First-principles data

crystal  symmetry  functional  E_f [eV per atom]
YPtGa3  No. 62  r2SCAN meta-GGA  -0.8
ScNbNi2Sn2  No. 122  r2SCAN meta-GGA  -0.6